DFT results

crystal & space group & system & functional & distance from the Bi atom to its nearest neighbour, Se (charge +1) [Å] & displacement of the Bi atom from the lattice site (charge +1) [Å] \\
\hline
rock-salt PbSe & Fm3̄m & Bi replacing Pb & DFT-HSE06 & 2.93 & 0.01 \\